| compound | space group | system | functional | remark | result |
|---|---|---|---|---|---|
| PbB2O3F2 | P31m | neutral Cu interstitial, 24-atom cell | rSCAN | - | M_tot per cell 1 μB; maximum spin magnetic moment on a single atom 0.296 μB |
| CrFe4Rh | #216 | neutral antisite Rh on the Cr sublattice (Rh_Cr), 24-atom cell | GGA-PBEsol | doubtful | mean radial displacement of the defect's first coordination shell (positive outward) 0.007 Å; largest host-atom relaxation distance 0.010 Å |
| CGe2Si5Sn2 | #8 | - | r²SCAN | - | density 4.297 g/cm^3; average distance from each atom to its closest neighbor 2.242 Å; a-axis lattice constant 12.73 Å; cell length b 3.898 Å; c-axis length 9.493 Å; angle β between the conventional lattice vectors a and c 118.6 deg |
| Rb2LiCdF6 | Fm-3m | K substituting for Li, 1 in 4 | MACE-MPA-0 (machine-learned potential) | - | substitutional energy 0.70 eV |
| Co2Ni3Al2 | C2/m | neutral O interstitial, 28-atom cell, from the pure elements | GGA-PBEsol | - | defect formation energy -0.22 eV |
| CuPd2Sn4(10-11) surface | #166 | 7.4 Å film | r²SCAN | - | average distance from each atom to its closest neighbor 2.658 Å; slab thickness between the outermost nuclei 5.617 Å; minimum nearest-neighbour distance 2.591 Å |
| CuSbSe3Sn | #11 | - | GGA-PBEsol | doubtful: the gap is so narrow that the bands may be inverted | reciprocal of the direction-averaged inverse hole effective mass 0.230 mₑ |
| CrFe2Pd8 | #12 | - | PET-OMat-S (machine-learned potential) | not the ground state | Hill shear modulus 56.15 GPa; E_VRH 147.2 GPa; Poisson's ratio (Hill) 0.311; longitudinal sound velocity v_l (polycrystalline) 4.435 km s⁻¹; isotropic aggregate V_S 2.324 km s⁻¹; Debye characteristic temperature from elastic data 315.6 K |
| AgW6(10-10) surface | #148 | 6.9 Å film | r²SCAN | - | average distance from each atom to its closest neighbor 2.613 Å; slab thickness between the outermost nuclei 5.807 Å; minimum nearest-neighbour distance 2.569 Å |
| Ge2PtZr2 | #127 | neutral Pt vacancy (V_Pt), 30-atom cell | optB88-vdW | doubtful: the average over energy may be far from the value at the Fermi level itself, and can even change the other way | DOS within ~0.4 eV of E_F 0.542 states/eV per atom |
| hexagonal magnesium boron nitride | - | Mn substitutional on B (Mn_B), 1 in 6 | GGA-PBEsol | - | M_tot per cell 2 μB; maximum spin magnetic moment on a single atom 1.585 μB |
| Ba4Ge7Ni4Si | #8 | - | r²SCAN | - | bulk modulus K 69 GPa |
| Al5IrNi2Rh2(11-20) surface | #160 | 8.3 Å film | GGA-PBEsol | - | surface energy 1.88 J m-2 |
| In6LaY | #123 | Sr substitutional on La (Sr_La), 1 in 4 | SevenNet-l3i5 (machine-learned potential) | - | substitutional energy 0.73 eV |
| Ti4BiN2S | P-6m2 | Sn substituting for Ti (site 1 of 2), 1 in 16 | r²SCAN+SOC | - | substitutional energy 6.21 eV |
| Ag2AlCdTe4 | #5 | - | r²SCAN | - | a-axis lattice constant 9.023 Å; cell length b 12.56 Å; c-axis length 6.382 Å; density 5.623 g/cm^3; average distance from each atom to its closest neighbor 2.692 Å; mean Cd–neighbor distance (4 nearest neighbors) 2.825 Å |
| B2TiW(110) surface | #38 | 5.5 Å film | MS-B86bl | - | calculated electronic band gap 0.00 eV |
| M-yttrium niobate | - | Sr substitutional on Nb (Sr_Nb), 1 in 4 | HSE | doubtful: it includes the strain energy of another functional's geometry | substitutional energy 8.93 eV |
| perovskite CaMoO3 | - | Sb substitutional on Ca (Sb_Ca), 25% Sb | HSE | - | DOS within ~0.4 eV of E_F 0.220 states/eV per atom |
| AlBaPd2 | #166 | Pb substitutional on Al (Pb_Al), 1 in 8 | GGA-PBEsol | - | substitutional energy 1.04 eV |
| ordered In0.75Ga0.25N | #115 | neutral In vacancy (V_In) (site 1 of 2), 32-atom cell, from the pure elements | HSE | doubtful: it includes the strain energy of another functional's geometry | defect formation energy 6.15 eV |
| Ru2CoCu | P-6m2 | (11-20) surface, 6.5 Å film | HSE | doubtful: it includes the strain energy of another functional's geometry | surface energy 1.84 J m-2 |
| BeTe2Zn(010) surface | #33 | 16.5 Å film | PBEsol+U | - | electron affinity χ 3.26 eV |
| Bi2MnSc6 | #189 | Si substitutional on Bi (Si_Bi), 16.7% Si | r²SCAN | - | a-axis lattice constant 7.631 Å; c-axis length 3.983 Å; average bond length at the dopant site (9 nearest neighbors) 2.947 Å; ΔV_atom/V_atom -2.308 % |
| thallium hexafluorogermanate | #225 | - | PET-MAD-S 1.6 (machine-learned potential) | without LO-TO splitting | ω_max(Γ) 595 cm-1 |
| MgSeTe5Zn5 | #156 | Au substitutional on Mg (Au_Mg), 1 in 4 | r²SCAN+D3(BJ) | doubtful: it includes the strain energy of another functional's geometry | substitutional energy 3.51 eV |
| FeNi3P2 | #15 | neutral antisite P on the Ni sublattice (P_Ni) (12-fold site), 24-atom cell | PBEsol+DMFT | - | largest persistent d-electron local moment in the paramagnet 0.210 μB; highest instantaneous on-site magnetic moment of the d electrons 1.687 μB |
| Cu4PdZn5(110) surface | #123 | 8.3 Å film | SOGGA | doubtful: the cells may differ in a second way, such as a distortion that only some of them made, so their differences needn't come from the stated change | electron work function 4.69 eV |
| Ag6Cu | R-3m | - | GGA-PBEsol | - | DOS within ~0.2 eV of E_F 0.266 states/eV per atom |
| Ni31Si12 | P321 | - | LAK | - | DOS within ~0.4 eV of E_F 0.668 states/eV per atom |
| Al6Fe5 | #12 | Ru substitutional on Fe (Ru_Fe) (8-fold site), 1 in 15 | GGA-PBEsol | - | substitutional energy -0.50 eV |
| MnRh3Zr4(110) surface | #123 | 4.6 Å film | MACE-MPA-0 (machine-learned potential) | - | surface energy 1.44 J m-2 |